We ran r²SCAN with a full core hole on an O atom (neighbours Ga at 1.86 Å (which has 4 O), Ga at 1.87 Å (4 O), Ga at 2.05 Å (5 O), Zn at 2.17 Å (4 O)) in a-InGaZnO4 (quenched sample no. 7, free of defects, convolved with a 1 eV broadening function, energies calibrated on the observed peak of ZnO) (remark: not checked against measurements; a learned potential made the glass) and found that its cross-section at the top of the only O K-edge NEXAFS peak is 1.23 Mb.